{"compound": "Cu3Al", "space_group": "P63/mmc", "method": "PBEsol", "density of states N(E) averaged over approximately EF ± 0.2 eV [states/eV per atom]": 0.304}
{"compound": "ZrMoN", "space_group": "No. 129", "system": "+0.5% uniaxial deformation along [110]", "method": "PBEsol", "calculated electronic band gap [eV]": 0.0}
{"compound": "V₄AlSnC₂", "space_group": "No. 187", "method": "PET-MAD-S 1.6 (machine-learned potential)", "frequency of the lowest Γ-point optical mode (negative values denote imaginary frequencies) [1/cm]": 98.40}
{"compound": "Si₃GeSn₂", "space_group": "No. 156", "method": "MACE-MPA-0 (machine-learned potential)", "second-order elastic constant C44 [GPa]": 23.90, "Hill-averaged Poisson ratio": 0.327, "theoretical Vickers hardness (Hv, empirical model) [GPa]": 3.993, "polycrystalline P-wave velocity [km s⁻¹]": 4.906, "isotropic aggregate VS [km s⁻¹]": 2.490, "θD from the mean sound velocity [K]": 282.0}
{"compound": "Mn3CoRu5Bi3", "space_group": "Imm2", "method": "MACE-MPA-0 (machine-learned potential)", "volume per atom [Å³ per atom]": 16}
{"compound": "Sc₂B₂O₄SeS", "space_group": "No. 8", "method": "DD-PBE0+SOC", "calculated electronic band gap [eV]": 3.3}
{"compound": "CdZn₂Te₃", "space_group": "No. 9", "system": "biaxial ε∥ = +1.5%, (001) plane", "method": "HSE06", "calculated electronic band gap [eV]": 1.8}
{"compound": "Cu₃Sn₂S₂", "space_group": "No. 166", "method": "PET-OMat-S (machine-learned potential)", "remark": "without LO-TO splitting", "highest-frequency Γ mode without LO–TO splitting [1/cm]": 316}
{"compound": "Sc₂PBi", "space_group": "No. 194", "system": "biaxial ε∥ = +1.5%, (112̄0) plane", "method": "r2SCAN", "density of states N(E) averaged over approximately EF ± 0.2 eV [states/eV per atom]": 0.474, "strain energy Es [meV atom⁻¹]": 4.070, "mean in-plane stress (negative in compression) [GPa]": 1.746}
{"compound": "TaMoAs₂", "space_group": "No. 44", "method": "optPBE-vdW", "volume per atom [Å³ per atom]": 17}
{"compound": "GaAl2N3", "space_group": "Immm", "method": "PET-OMAD-S (machine-learned potential)", "G_Hill [GPa]": 179.7, "Young's modulus E in the Hill approximation [GPa]": 435.6, "Hill-averaged Poisson ratio": 0.212, "polycrystalline P-wave velocity [km s⁻¹]": 9.646, "isotropic aggregate VS [km s⁻¹]": 5.830, "θD from the mean sound velocity [K]": 933.8}
{"compound": "Pb₄Ge₂SeTe₅", "space_group": "No. 156", "method": "PBEsol", "electron effective mass [m_e]": 0.12}
{"compound": "Li₂CuAsS₄", "space_group": "No. 121", "method": "PBEsol", "heat of formation [eV atom⁻¹]": -0.6}
{"compound": "RbAlF₄ (rubidium tetrafluoroaluminate)", "space_group": "No. 123", "method": "PET-MAD-S 1.6 (machine-learned potential)", "remark": "without LO-TO splitting", "highest-frequency Γ mode without LO–TO splitting [1/cm]": 678}
{"compound": "Ti₄RhAu₇", "space_group": "No. 12", "method": "PBEsol", "calculated electronic band gap [eV]": 0.0}
{"compound": "Rh2O3(II)-type gallium sesquioxide", "system": "+1% uniaxial deformation along [001]", "method": "PBEsol", "frequency of the lowest Γ-point optical mode (negative values denote imaginary frequencies) [1/cm]": 133.2}